AuInTe2 in I-42m, (001)-oriented surface, 13.8 Å slab by GGA-PBEsol -> electron affinity χ 4.2 eV
B5SbAs4 in R3m, (11-20)-oriented surface, 6.9 Å slab by HSE -> electron affinity χ 4.5 eV
InGaSeTe in P6_3mc, nanosheet, thickness of 3 layers by DFT-LDA (remark: doubtful) -> electron affinity χ 5.2 eV
KMgSbCl6 in P312, (11-20) surface, 6.7 Å film by HSE -> electron affinity χ 3.1 eV
beta-diarsenic tritelluride, nanosheet, thickness of 2 layers by r2SCAN+D3(BJ) -> electron affinity χ 4.3 eV
SrGaAlSe4 in P4/nbm, (101)-oriented surface, 9.6 Å slab by BEEF-vdW -> electron affinity χ 4.0 eV
Al3As2Sb in P63mc, (10-10) surface, 3.6 Å film by r2SCAN+rVV10 -> electron affinity χ 3.2 eV
MgCd2Hg2S5 in Imm2, (100) surface, 4.1 Å film by HSEsol -> electron affinity χ 3.8 eV
FrAsSe3 in P2_1, (100)-oriented surface, 4.9 Å slab by r²SCAN -> electron affinity χ 3.6 eV
Pb2Sn2S3Se in R-3m, (10-10) surface, 3.6 Å film by GGA-PBEsol -> electron affinity χ 4.1 eV
MgCdSSe in Pm, (010) surface, 14.6 Å film by HSE -> electron affinity χ 3.7 eV
BaGaSbF in P4/nmm, (100) surface, 9.6 Å film by r²SCAN -> electron affinity χ 3.1 eV
CaTlSbCl6 in P312, (11-20)-oriented surface, 3.5 Å slab by HSEsol -> electron affinity χ 4.0 eV
Cd3Zn2S2Te3 in Imm2, (100) surface, 4.3 Å film by HSE -> electron affinity χ 3.4 eV
Ca2PF in Pmmn, (010) surface, 8.5 Å film by WC -> electron affinity χ 1.7 eV
Cs2Cd2SPo2 in C2/m, (010)-oriented surface, 7.1 Å slab by HISS -> electron affinity χ 2.6 eV
MgZn3Te4 in P3m1, (11-20) surface, 4.3 Å film by GGA-PBEsol -> electron affinity χ 2.9 eV
lead hexafluorozirconate (PbZrF6) in Cmme, (110)-oriented surface, 6.2 Å slab by GGA-PBEsol -> electron affinity χ 2.9 eV
TiNiGe half-Heusler, (110)-oriented surface, 11.9 Å slab by GGA-PBEsol -> electron affinity χ 4.1 eV
SrCuSeF in P4/nmm, (100)-oriented surface, 6.0 Å slab by HSE -> electron affinity χ 2.1 eV
CsCdTlCl6 in P312, (11-20) surface, 13.6 Å film by r²SCAN -> electron affinity χ 5.1 eV
SnGeTe2 in Cm, (010)-oriented surface, 6.4 Å slab by HSE -> electron affinity χ 4.1 eV
HgZnS2, (100) surface slab, ~10 Å thick, indexed on the ordered crystal's axes, outermost S replaced by Te by HISS+SOC -> electron affinity χ 3.7 eV
Ca3InN3 in P6_3/m, (0001)-oriented surface, 5.0 Å slab by DFT-LDA -> electron affinity χ 3.3 eV